Compound; System; Method; Remark; Result
dissociation of adsorbed MoOI₂ into adsorbed MoI₂ and O on Mo(111); -; rev-vdW-DF2; "this method puts whole depositions too far uphill; a bond is so stretched that an adsorbate may be little more than its pieces"; ΔE_rxn (species adsorbed separately) 0.08 eV
H elimination from cyclo[CH₂CHCHCHCHCH]* to give C₆H₆* and H* on the (0001) facet of Ru; -; rev-vdW-DF2; not checked against measurements; ΔE_rxn (species adsorbed separately) -0.62 eV
amorphous SiO₂ film surface with an areal OH density of 4.1/nm²; "reaction [C4H9O3P]H* + Ru(EtCp)2 → [C4H9O3P]Ru(EtCp)* + EtCpH (Ru(EtCp)2 = bis(ethylcyclopentadienyl)ruthenium) at a full inhibitor layer of butylphosphonic acid (bound by BuPO3H2 + OH* → PC4H10O3* + H2O; 3.4 per nm²), lateral cell area: 1.45 nm²"; r²SCAN+rVV10; "not checked against measurements; one patch of a glass that a learned potential made; the slab has a lower form"; reaction energy with the products still adsorbed, referenced to the separated reactants 0.85 eV
reaction Rh(Me-amd)(CO)* → Rh(Me-amd)* + CO* on Rh(111); Me-amd: N,N'-dimethylacetamidinate; rev-vdW-DF2; this method puts whole depositions too far uphill; ΔE_rxn (species adsorbed separately) 0.60 eV
ligand dissociation step Al(N(CH₃)₂)Br_ads → AlBr_ads + N(CH₃)₂_ads on the Al-terminated Al₃Ta(110) slab; -; optB88-vdW//rev-vdW-DF2; "this method puts whole depositions too far uphill; the surface itself rearranges"; ΔE_rxn (species adsorbed separately) 0.63 eV
Al(C₂H₅)₂ + IrCl(CO)₃ → Al(C₂H₅)₂Cl + Ir(CO)₃ reaction with all species adsorbed on Al/Ir-terminated IrAl(110); -; rev-vdW-DF2; this method puts whole depositions too far uphill; ΔE_rxn (species adsorbed separately) -0.79 eV
Si(001)-(2×1):H surface with SB steps of the rebonded type, bare only at the reaction site; "reaction SiH2Cl* + H* → SiH2* + HCl(g) (elimination from an adsorbed fragment; the group's Cl leaves with the other site's H, and its Si atom bonds to that site) at two neighbouring rebonded atoms at a step's foot (Si-SiH2Cl and Si-H), 4.73 nm² slab cell"; r²SCAN+rVV10; not checked against measurements; "ΔE_rxn (separated products) 2.09 eV; ΔE_rxn (adsorbed products, before desorption) 1.88 eV; E_des (product) 0.21 eV"
the reaction SiHF3* → SiF3* + H* on Si-terminated tetragonal MoSi2(112); -; r²SCAN+rVV10//rev-vdW-DF2; not checked against measurements; ΔE_rxn (species adsorbed separately) -1.14 eV
formation of SiH₂* and hfac* from SiH₂OC(CF₃)(CHC(CF₃)(O))* on the (111) facet of Ir; hfac: hexafluoroacetylacetonate; RPBE//rev-vdW-DF2; "not checked against measurements; a pose with a barely broken bond is lower"; ΔE_rxn (species adsorbed separately) 0.18 eV
bare (110) face of tungsten; "reaction HfCp(NMe2)3 → C11H22HfN3* + H* (by C-H scission; HfCp(NMe2)3 = (cyclopentadienyl)tris(dimethylamido)hafnium) at a full inhibitor layer of thiophene (bound by thiophene → C4H4S*; 2.7 per nm²), less one molecule per cell,, lateral cell area: 1.48 nm²"; r²SCAN+rVV10; not checked against measurements; reaction energy with the products still adsorbed, referenced to the separated reactants -2.14 eV
hydrogenated amorphous Si network (H₁₂Si₁₀₈) in which 10% of the atoms are H; reaction Si-H + H2O → Si-OH + H2 of one molecule with one Si-H bond, mean from a sample of 3 typical bonds; rev-vdW-DF2 on r²SCAN+rVV10 geometries; "the same calculation in r2SCAN+rVV10 missed its lab check on reaction energies; a learned potential made the glass; some cells of the glass have a lower form"; reaction energy (relative to the gas-phase molecule and pristine glass, by-product in the gas phase, negative if exothermic) -0.54 eV